Computed values

- platinum indium boride (Pt₆In₂B) (Fm3̄m), wavelength: 633, thickness: 10: GGA-PBEsol CIELAB chroma 6, planar-surface α_s 41 %, luminous transmittance in daylight (10 nm film) 20 %, width of the photon-energy interval showing hyperbolic behaviour 0.00 eV, difference in reflectivity between polarization directions at a wavelength of 633 nm 0 points
- CaMgAl (Imma), wavelength: 300, thickness: 10: GGA-PBEsol CIELAB chroma 6, planar-surface α_s 29 %, visible light transmittance of a 10 nm thick film 34 %, width of the photon-energy interval showing hyperbolic behaviour 0.00 eV
- Co2AlB2 (Cmmm), wavelength: 450, thickness: 10: GGA-PBEsol CIELAB chroma 4, planar-surface α_s 50 %, luminous transmittance in daylight (10 nm film) 39 %, width of the photon-energy interval showing hyperbolic behaviour 0.00 eV, difference in reflectivity between polarization directions at a wavelength of 450 nm 2 points